formula & space group & system & method & remark & result \\
\hline
W & Pm-3n & Ga on W's site, the lowest of the inequivalent sites & r2SCAN meta-GGA & not checked against measurements & Ga defect formation energy (reference: elemental bulk Ga) 0.56 eV \\
low-cristobalite SiO$_2$(101) with 4.9 single silanol groups per square nanometre & - & reaction O-Ni(iPr-amd)* + H2O + H2O → O-Ni(OH)* + HiPr-amd + H2O (co-reactant's ligand exchange; following O-H* + Ni(iPr-amd)2 → O-Ni(iPr-amd)* + HiPr-amd; the grafted Ni is bonded to one O and one OH of the surface; iPr-amd = N,N'-diisopropylacetamidinato), A = 1.63 nm² per surface cell & transition-state theory on HSE06-D3(BJ)//r²SCAN+rVV10 & r2SCAN+rVV10 missed its lab check on barriers; a higher saddle may lie on the way; a spin crossing wasn't calculated; the products lie above the transition state; the reference surface isn't in its lowest form; the reference surface relaxed to a lower form & log10(k/s⁻¹) from the adsorbed state at 100 °C 8.2; log10(k/s⁻¹) from the adsorbed state at 200 °C 9.3; log10(k/s⁻¹) from the adsorbed state at 300 °C 10.0; log10(k/s⁻¹) from the adsorbed state at 400 °C 10.5 \\
InAlP$_2$ & P-4m2 & substitutional Ba on the In site (BaIn) & r²SCAN with HSE06 band edges & this method missed its lab check on levels & 0–0 transition energy for electron capture starting from charge state 0 1.46 eV; structural relaxation energy after a defect of charge 0 captures an electron 0.27 eV; average phonon energy for electron capture in charge state 0 26 meV; Huang–Rhys factor (lower bound) for electron capture in the 0 charge state 10.5; classical NMP barrier (e⁻ capture, initial charge state 0) 1.29 eV; 300 K emission peak width (FWHM) for capture of a CBM electron by the 0 charge state 0.29 eV \\
pristine (110) surface of rutile TiO$_2$ & - & ordered monolayer of the amine C18H39N (R-NH2 → RNH2*, R = octadecyl), coverage 2.61 molecules nm⁻², 1 per surface cell & rev-vdW-DF2 & sensitive to the slab's thickness & number of gauche defects in the chains 0 per cell; average number of bonds anchoring the adsorbate to the surface 1 per molecule; adsorbate–surface N–Ti bond length 2.30 Å \\
initially bare GaN(10-10), after replacing 3.0 N per nm² by 3 F each & - & surface area of 0.99 nm² per cell & r²SCAN+rVV10 & from a provisional projection & initial-state average ICOHP of the back bonds to N left unbroken, for surface Ga that gains 1 added F neighbors -5.92 eV; final-state average ICOHP of the unbroken back bonds to N of surface Ga atoms having 1 added F neighbours -5.98 eV \\
the gas-phase ligand exchange TaH2I3 + BH3 → TaH3I2 + BH2I & - & - & collision-limit rate theory on ωB97M-V//ωB97X-D3(BJ) & not checked against measurements; no saddle was found, and the real rate may be far lower; the pair may be trapped as a complex & base-10 logarithm of an upper bound on the probability of reaction per collision (100 °C, high-pressure limit) -8.5; base-10 logarithm of an upper bound on the probability of reaction per collision (200 °C, high-pressure limit) -6.3; base-10 logarithm of an upper bound on the probability of reaction per collision (300 °C, high-pressure limit) -4.9; base-10 logarithm of an upper bound on the probability of reaction per collision (400 °C, high-pressure limit) -3.9 \\
unsupported w-AlN(0001) film (P6_3mc, 7 cation layers) & - & p(2×2), +P face capped with 3 OH⁻ and −P face with 3 H⁺, 1 Ga on Al sites per 33 Å², dopants in the top cation layer of the −P face & r²SCAN+rVV10 & not checked against measurements & mean Ga ECoN 4.0; avg. bond length (Ga) 1.931 Å; mean Ga Bader charge 1.62 e; avg. bond-vector change (far from dopants) 0.00 Å \\
CH$_3$* on RuAl(100) (Al-terminated) with 14.9 F per nm² pre-adsorbed & - & in-plane cell area 1.07 nm² & rev-vdW-DF2 & the surface itself rearranges & sum of net atomic Bader charges over the adsorbate -0.64 e; work function change upon adsorption, ΔΦ -0.24 eV; harmonic ν$_{max}$ of the adsorbate 3057 cm-1 \\
amorphous gallium zinc oxide with an atomic Ga:Zn ratio of 1:5 & - & O atom (neighbours Zn at 1.93 Å (which has 4 O), Zn at 1.96 Å (3 O), Zn at 2.03 Å (4 O), Zn at 2.05 Å (4 O); 3.23 Å from the defect) at an O vacancy holding one H (charge 0; as H on metal; the missing O was bonded to 4 Zn; nearest metals Zn at 1.9 Å, Zn at 1.9 Å, Zn at 2.2 Å, Zn at 2.7 Å and Zn at 2.9 Å) & HSE06 on r²SCAN geometries & a learned potential made the glass; it may ionize in a larger cell; this form is never the stable one in HSE06 & s-projected atomic spin population (PAW sphere) 0.005 electrons; on-site p spin magnetisation within the PAW radius 0.037 electrons \\
Zn migration along the Σ5 (210)[001] symmetric tilt grain boundary in fcc Ir & - & - & DFT (PBEsol) & the same calculation in r2SCAN missed its lab check & energy of substitutional Zn above the most favourable Zn configuration there 0.00 eV; energy of the Zn_Ir–V_Ir pair relative to the most stable Zn state there 1.11 eV; ΔE$_{int}$ for Zn (interstitial or interstitialcy, relative to the most stable Zn state there) 0.73 eV \\
H$_3$PO$_4$-mediated Si–O bond scission in aqueous Si(OH)$_3$-OAl(OH)$_2$(H$_2$O) (a molecular model of aluminum silicate) & - & associative pathway, 3 additional explicit waters, etchant concentration 1 mol/L & LC-ωPBE-D3(BJ)/SMD//B3LYP-D4 & this method missed its lab check; the metal has fewer neighbors than in many solids, so may react far more easily than its film; the metal may hold too few waters; forms with a further bridge, which can be much lower, were left out & Gibbs free energy of activation ΔG‡ at 25 °C for the greatest climb from the reactants or any previously reached minimum 64.5 kJ/mol; decadic logarithm of the Eyring–Polanyi rate per bond in s⁻¹ at 25 °C with etchant at 1 mol dm⁻³ 1.5 \\
hydroxylated monoclinic HfO2(-111), with 2.3 terminal OH and 2.3 bridging OH per nm² & - & Cl atom (bonded to Hf of the surface; accepting an H bond from O) of reacted SiMe2Cl2 (split into C2H6ClSi (on Hf and O) and Cl (on Hf)), coverage 0.76 per nm² & r²SCAN+rVV10 & other products may be lower & length of the Cl-Hf bond to the substrate 2.48 Å; hydrogen-bond distance to the H of the donor O–H group 2.27 Å; z − z(top heavy atom of the adsorbate-free surface) 0.9 Å \\
As dangling bond (back-bonded to two Ga and one In) with added Cl near the Al$_2$O$_3$/In$_{0.5}$Ga$_{0.5}$As(110) interface & - & 0.6 Å into the In$_{0.5}$Ga$_{0.5}$As from interface 1, its upper (110) face against Al$_2$O$_3$ & HISS & one site in one model; the defect moves or rebonds away from this site; the site was built around H, so may be tight; a lower structure may be missing; the passivant doesn't stay bonded at the defect; not checked against measurements & E$_{bind}$ of Cl (isolated-atom reference, positive = stable against loss of the atom), same charge 0 with and without the atom 2.36 eV; binding energy relative to an isolated Cl atom (positive if bound) with the Fermi level at the valence band maximum of In$_{0.5}$Ga$_{0.5}$As 2.36 eV \\
Si(111) with a single hydrogen atom chemisorbed on each first-layer silicon atom & - & etch step (*Si)SiI3 + HI(g) → *SiH + SiI4(g) (HI breaking the last Si-Si back bond), simulation cell of 1.15 nm² & rev-vdW-DF2//r²SCAN+rVV10 & not checked against measurements & reactant adsorption energy (negative if bound) -0.27 eV; ΣE(isolated products) − ΣE(isolated reactants) -0.20 eV \\
amorphous gallium zinc oxide with an atomic Ga:Zn ratio of 1:1 & - & Zn atom (with a share of the trapped electrons; neighbours O at 2.00, 2.08 and 2.24 Å; nearest metal Zn at 2.42 Å; 2.84 Å from the defect) at an O vacancy holding one H (charge -1; as H on metal; the missing O was bonded to 1 Ga and 2 Zn; nearest metals Ga at 1.7 Å, Zn at 2.0 Å, Zn at 2.3 Å, Zn at 2.8 Å and Ga at 3.6 Å) & HSE06 on r²SCAN geometries & such values missed their lab check; a learned potential made the glass; it may ionize in a larger cell; metals trap two of the electrons & zinc-67 quadrupolar coupling C_Q -15.0 MHz; EFG asymmetry parameter η 0.32 \\
a-InGaZnO (In:Ga:Zn = 5:1:6) & - & O atom (bonded to 3 In and 1 Zn; 2.93 Å from the defect) at an O vacancy holding two H (charge 0; as one H on metal and a hydroxyl; the missing O was bonded to 2 In and 1 Ga; nearest metals Ga at 1.9 Å, In at 2.3 Å, In at 2.5 Å, Zn at 3.2 Å and Zn at 3.8 Å) & HSE06 on r²SCAN geometries & such values missed their lab check; a learned potential made the glass; it may ionize in a larger cell & oxygen-17 quadrupolar coupling C_Q 3.84 MHz \\
amorphous indium zinc oxide with an atomic In:Zn ratio of 1:5 & - & O atom (bonded to 4 Zn; 2.99 Å from the defect) at interstitial H (charge -1; as H on metal; nearest metals Zn at 1.7 Å, In at 1.9 Å, Zn at 2.7 Å, Zn at 2.8 Å and Zn at 3.0 Å) & r2SCAN meta-GGA & not checked against measurements; a learned potential made the glass; usually not the lowest form at this charge; includes a lasting rearrangement of the glass; without the cell's charged background, about 0.2 eV higher per unit of positive charge; with the core hole its sign may differ & O 1s XPS binding energy shift (initial-state approximation) referenced to the mean of all O sites in the defect-free film -0.10 eV; change in the atom's initial-state O 1s binding energy on introducing the defect 0.21 eV \\
bare m-ZrO$_2$(-111) surface & - & etch step *OH + *OH → *O + H2O(g) (H2O forming from OH and a neighbouring OH; once the site has reacted with 2 HCl), surface area of 1.33 nm² per cell & r²SCAN+rVV10 & - & interatomic O-H distance in the activated complex (bond made by the reaction) 1.19 Å; O-H separation at the saddle point (bond broken in the reaction) 1.31 Å; O-Zr distance at the transition state, a bond that the reaction breaks, shorter of two 2.23 Å; O-Zr interatomic distance at the saddle point, longer of two bonds the reaction breaks 2.61 Å; ω$_{imag}$ at the TS, lower bound on its absolute value 1083 cm-1 \\
adsorbate-free Ni (111) facet & - & surface Ni atom (bonded to 9 Ni, and to Mo of the adsorbate; 0.2 Å below the adsorbate-free surface's top heavy atom) beside the adsorbed product of the step MoCl5 → MoCl4* + Cl*, θ = 1.20 nm⁻² & RPBE ΔSCF on r²SCAN+rVV10 geometries & its lab check passed, but had no case like this; its calibration, in a metal, may not carry over; the product may have lower forms; about the mean of a spin-split line & binding energy of the Ni 2p3/2 photoemission line (zero at the Fermi level, calibrated using one measured line) 852.44 eV \\
amorphous indium gallium oxide with an atomic In:Ga ratio of 3:1 & - & O atom (bonded to 3 In and 1 Ga at 1.94 to 2.29 Å), pristine, quenched model 6 & r²SCAN with semicore states & such values missed their lab check; a learned potential made the glass & oxygen-17 quadrupolar coupling C_Q -1.59 MHz \\
single-atom Ta on monolayer h-BN & - & - & HSE06//r²SCAN+rVV10 & the same calculation in r2SCAN+rVV10 missed its lab check on barriers; functionals disagree on its spin & lowest hopping diffusion barrier 0.251 eV \\
beta-Si$_3$N$_4$ (0001) surface, 6.0 NH$_2$/nm² + 6.0 NH/nm² & - & reaction N-SiH2Cl* + NH3 + NH3 → N-SiH2(NH2)* + NH3·HCl (co-reactant's ligand exchange; following N-H* + SiH2Cl2 → N-SiH2Cl* + HCl; the grafted Si is bonded to one NH of the surface), A = 1.50 nm² per surface cell & transition-state theory on HSE06-D3(BJ)//r²SCAN+rVV10 & r2SCAN+rVV10 missed its lab check on barriers; the products lie above the transition state & log10(k/s⁻¹) from the adsorbed state at 100 °C 6.9; log10(k/s⁻¹) from the adsorbed state at 200 °C 8.0; log10(k/s⁻¹) from the adsorbed state at 300 °C 8.7; log10(k/s⁻¹) from the adsorbed state at 400 °C 9.2 \\
amorphous InGaZnO$_4$ with 6.9 OH groups/nm² & - & C atom (in C4H13N2OTi; bonded to 3 H and N; one of 4 alike) of the adsorbed product of the step O-Ti(NMe2)3* + H2O → O-Ti(NMe2)2(OH)* + HNMe2 (earlier: Ti(NMe2)4 binds at O-H and loses NMe2 as HNMe2), θ = 0.86 nm⁻² & r²SCAN+rVV10 & one small patch, and a learned potential made the glass; the surface is metastable, as it has a lower form; the product may have lower forms & smallest bonded C–H distance 1.09 Å; maximum C–H bond length 1.10 Å; carbon–nitrogen bond length 1.45 Å; z − z(top heavy atom of the adsorbate-free surface) 3.5 Å \\
wurtzite beryllium oxide & - & substitutional Pt on the Be site (PtBe) & HSE06 hybrid DFT & spin-orbit coupling matters here, and is left out; less sure for a partly filled d or f shell; the host's gap may be too narrow & transition level ε(+/2+) measured from the VBM 1.72 eV; transition level ε(+/2+) measured down from the CBM 7.84 eV; transition level ε(0/+) measured from the VBM 3.36 eV; donor ionization energy (0/+) 6.21 eV; acceptor ionization energy (-/0) 4.61 eV; transition level ε(-/0) measured down from the CBM 4.95 eV \\